DFT results

Within r²SCAN, GaInCu$_{2}$Te$_{4}$ (space group I$\bar{4}$2m) ((001) biaxial strain, ε = +0.5%) is found to have a lattice strain Δd/d$_{0}$ of the (001) planes of -0.572 %.
Al$_{2}$BP$_{2}$As (space group I$\bar{4}$m2) ((001) biaxial strain, ε = -1.6%) was studied in r²SCAN, where its lattice strain Δd/d$_{0}$ of the (001) planes equals 1.091 %.